{"compound": "tetragonal AgCuInGaTe₄", "space_group": "I4̄, no. 82", "method": "hybrid DFT (HSE06)", "formation energy [eV per atom]": -0.42}